Calculated properties

* ordered Mg0.25Cd0.75O [Cmmm], neutral magnesium vacancy defect, 32 atoms per supercell, pure elements as reference: TM formation energy 6.9 eV